Computed values

| Formula | Space group | Case | Functional | Cr acceptor level depth from the VBM or CBM, whichever is closer [eV] |
|---|---|---|---|---|
| Ba3Ge8Si4O27 | C2 | Cr_Ge defect | derived from HSE06, and from the study of a defect (r2SCAN, against HSE06's band edges) | 1.81 |
| ScAu3O6 | R-3m | Cr_Au defect | derived from HSE06, and from the study of a defect (r2SCAN, against HSE06's band edges) | 0.64 |